Simulation summary

Sr-Mg-Pd compound Sr$_{3}$MgPd in Cm | DFT-r2SCAN | bulk modulus B 16 GPa
GeIn$_{2}$S in I$\bar{4}$2d | DFT-r2SCAN | LTC in the direction of easiest heat flow at 300 K from the phonon Boltzmann equation at the r2SCAN level 8.15 W/mK
Pr-Rh-Cu compound Pr$_{2}$Rh$_{2}$Cu in C2/c, (31$\bar{1}$) surface | DFT-r2SCAN | WF 3.14 eV
Sc-Nb-Pd-Sn compound ScNbPd$_{2}$Sn$_{2}$ in R3m, temperature: 300, mass of: Pd, mass: 58.7 | Boltzmann equation in r2SCAN, with Pd's mass set to 58.7 | average lattice thermal conductivity at 300 K (BTE, r2SCAN) with the atomic mass of one element changed 12.56 W/mK | largest principal value of the r2SCAN BTE lattice thermal conductivity tensor at 300 K with the mass of one element artificially altered 13.23 W/mK | κ$_{lat}$ along the lowest-conductivity axis (T = 300 K, BTE, r²SCAN, mass of one atomic species changed) 11.22 W/mK | κ$_{lat}$ anisotropy ratio (max/min) at 300 K from the r2SCAN phonon BTE with mass substitution on a single element 1.18 | direction-averaged κ$_{L}$ at 300 K without isotope scattering (r2SCAN phonon BTE, modified atomic mass for one element) 12.85 W/mK | mean relative phonon linewidth at 300 K (BTE, r2SCAN, one element's mass changed) 0.67 %
La-Pt-Cu-Sn compound LaPtCuSn$_{2}$ in P2$_{1}$/m | DFT-r2SCAN | logarithmic average phonon frequency ω$_{log}$ in r2SCAN 9.0 meV | defect-free London length λ$_{L}$ with the r2SCAN functional 48 nm | coherence length ξ of the defect-free superconductor calculated with the r2SCAN functional 1507 nm | r2SCAN product λ⟨ω²⟩ of EPC constant and mean square phonon frequency 63 meV²
As$_{3}$Ge$_{2}$Sn in C2/m | r2SCAN+rVV10 | heat of formation -0.04 eV per atom
alpha-O$_{5}$TiY$_{2}$ | DFT-HSE06 | theoretical min. direct gap 5.33 eV
Hf$_{2}$IrGe (hafnium iridium germanide) in P2$_{1}$/m, (001) surface | DFT-r2SCAN | WF 2.93 eV